Computed values

crystal; space group; theory; result
rhombohedral ordered In0.2Ga0.8P0.6As0.4; R3m, no. 160; DFT (r2SCAN); enthalpy of formation -0.45 eV/atom
cubic Sr4O3; P-43m, no. 215; DFT (r2SCAN); "ρ 3.562 g/cm3; average nearest-neighbor distance 2.432 Å; cell parameter a 5.706 Å; average Sr-site bond length (3 nearest neighbors) 2.432 Å"